{"compound": "wurtzite GaN", "space_group": "P63mc", "system": "Co on Ga's site, charge 0, spin 2, about Cs symmetry, nucleus: Ga with 4 N at 1.94 to 1.95 Å, 3.18 Å from the atom with the most spin, mean of 2 alike, the lower in isotropic coupling's size of 2 such", "method": "DD-PBE0 on HSE06 geometries", "⁶⁹Ga quadrupole coupling constant [MHz]": 1.56, "net spin within the atom's Voronoi cell [electrons]": 0.007}